Calculated properties

formula  symmetry  case  functional  lowest Γ-point phonon frequency excluding acoustic modes (imaginary reported as negative) [cm⁻¹]
NbPdGe  P4/nmm  -  PET-MAD-S 1.6 (machine-learned potential)  88.33
trigonal Mg3SbBi  P3m1  +0.8% biaxial strain in the (0001) plane  MACE-MPA-0 (machine-learned potential)  54.58
cubic Si5C3  P-43m  +1.5% biaxial strain in the (001) plane  Tersoff (force field)  291.6
GaAs  -  +3% biaxial strain in the (001) plane, other dimensions held  MACE-MPA-0 (machine-learned potential)  226.4
hexagonal Co2PSb  P-6m2  -  PET-OMat-S (machine-learned potential)  128.4
cubic YRh3C  Pm-3m  -  LDA  108.7
HfCrN2  P-6  -  SevenNet-l3i5 (machine-learned potential)  101.4
tetragonal NiAg3  P4/mmm  -0.5% uniaxial strain along [110]  PBEsol  93.32